Computed values

* O_i defect in amorphous In-Zn oxide, cation ratio In:Zn = 1:2, at a site where it rests at charge 0 as a peroxide ion, with O bonded to Zn at 1.97 Å, Zn at 2.08 Å, and O bonded to In at 2.13 Å, In at 2.23 Å, Zn at 2.42 Å, Fermi level at the conduction band minimum, against ½O2: HSE06 (remark: a learned potential made the glass; not checked against measurements, and a related check on crystals missed; a single hole may be bound too weakly; one site in one model) formation energy (charge -1) 0.95 eV
* iPr-amd adsorbed on Cu(111), iPr-amd: N,N'-diisopropylacetamidinate: rev-vdW-DF2 (remark: this method missed its lab check) formation energy (against CH4(g), NH3(g) and H2(g)) 6.01 eV
* surface-bound PCH3 on aluminum-terminated θ-CuAl2(001): RPBE//rev-vdW-DF2 (remark: the same calculation in rev-vdW-DF2 missed its lab check) formation energy (against CH4(g), PH3(g) and H2(g)) -0.38 eV
* TaF2 adsorbed on Si-terminated TaSi2(10-12): optB88-vdW//rev-vdW-DF2 (remark: the same calculation in rev-vdW-DF2 missed its lab check) formation energy (against Ta(s), HF(g) and H2(g)) -2.84 eV
* interstitial C at the interfaces of SiO2 with both polar surfaces of 4H-SiC, 0.5 Å into the 4H-SiC from interface 1, the Si face, (0001), of 4H-SiC against SiO2, bonded to 2 C + 1 Si at charge +2, bonded to 1 C + 3 Si at charge -2, Fermi level at the VBM of 4H-SiC, against graphite: HISS (remark: one site in one model; not checked against measurements) formation energy (charge +2) 2.67 eV, formation energy (charge +1) 3.60 eV, formation energy (charge 0) 5.08 eV
* MoHBr3/Mo(110) adsorption system: rev-vdW-DF2 (remark: this method missed its lab check; some starts fell apart, so it may be short-lived) formation energy (against Mo(s), HBr(g) and H2(g)) -5.84 eV
* H interstitial at SiO2/polar GaN interfaces, 2.4 Å into the amorphous SiO2 from interface 2, the N face, (000-1), of GaN against SiO2, bonded to 1 O at charge +1, bonded to 1 Ga at charge -1, Fermi level at the VBM of GaN, against H2 molecules: HISS (remark: one site in one model; not checked against measurements) formation energy (charge +1) -3.05 eV
* RuCl adsorbed on Ru/Si-terminated CsCl-type RuSi(110): r2SCAN+rVV10//rev-vdW-DF2 (remark: the same calculation in rev-vdW-DF2 missed its lab check) formation energy (against Ru(s), HCl(g) and H2(g)) 0.16 eV
* self-trapped holes (a peroxide at charge +2) in amorphous In-Ga-Zn oxide (In:Ga:Zn = 4:2:3), on atoms within a few Å of an O site at the top of the valence band, originally bonded to Zn at 1.91 Å, In at 2.11 Å, In at 2.12 Å, Fermi level at the conduction band minimum, against the perfect film: r²SCAN (remark: a learned potential made the glass; not checked against measurements, and a related check on crystals missed; one site in one model; the holes would rather be in the valence band) formation energy (charge +2) 2.54 eV
* substitutional fluorine impurity (F_O) in amorphous In-Ga-Zn-O of composition In:Ga:Zn = 1:1:4, O position with an original first shell of Ga at 1.84 Å, Zn at 1.92 Å and In at 2.17 Å, EC − EF = 0, w.r.t. ½F2 and ½O2: HISS (remark: a learned potential made the glass; not checked against measurements; one site in one model) formation energy (charge +1) -0.77 eV, formation energy (charge -1) 0.04 eV
* oxygen interstitial (O_i) in amorphous InGaZnO4, incorporated as peroxide when the defect charge is 0, one O forming bonds of 2.16 and 2.40 Å to In, the other of 1.86 Å to Ga and 2.24 Å to In, Fermi level at the CB minimum, chemical potential set by ½O2: r²SCAN (remark: a learned potential made the glass; not checked against measurements, and a related check on crystals missed; a single hole may be bound too weakly; one site in one model) formation energy (charge -1) -0.41 eV
* one F atom replacing one O atom in amorphous In-Ga oxide (In:Ga atomic ratio 1:5), at an O site with original Ga–O bond lengths of 1.80, 1.85 and 1.95 Å, EF at the CBM, referenced to ½F2 and ½O2: HSE06 (remark: a learned potential made the glass; not checked against measurements; one site in one model) formation energy (charge +1) 0.06 eV, formation energy (charge -1) 0.24 eV
* P2/Rh(111) adsorption system: optB88-vdW//rev-vdW-DF2 (remark: the same calculation in rev-vdW-DF2 missed its lab check; a pose with a barely broken bond is lower; some starts fell apart, so it may be short-lived) formation energy (against PH3(g) and H2(g)) -3.38 eV
* F_i defect in amorphous Ga-Zn oxide, cation ratio Ga:Zn = 5:1, fluoride site in the -1 state, F bound to 2 Ga (1.96, 2.00 Å), EF at the CB edge, ref. ½F2: HSE06 (remark: a learned potential made the glass; not checked against measurements; one site in one model) formation energy (charge -1) -3.61 eV
* O_i in a-In-Ga-Zn-O (In:Ga:Zn = 2:1:1), Fermi level at the CBM, chemical potential set by ½O2, site forming a peroxide-type O–O dimer in the 0 charge state, one atom with bond lengths of 2.01 Å to Ga and 2.18 Å to In, the other 2.20, 2.21 and 2.60 Å to In: HISS (remark: a learned potential made the glass; not checked against measurements, and a related check on crystals missed; one site in one model) formation energy (charge 0) 0.98 eV, formation energy (charge -2) -1.11 eV
* an interstitial O2 molecule in amorphous In-Ga-Zn oxide (In:Ga:Zn = 3:2:1), at a site beside a void where it rests at charge 0 as a triplet O2 molecule, with O bonded to no metal, and O bonded to no metal, Fermi level at the conduction band minimum, against O2 gas: HISS (remark: a learned potential made the glass; not checked against measurements, and a related check on crystals missed; without dispersion; one site in one model) formation energy (charge 0) 1.40 eV, formation energy (charge -1) 0.50 eV, formation energy (charge -2) -0.36 eV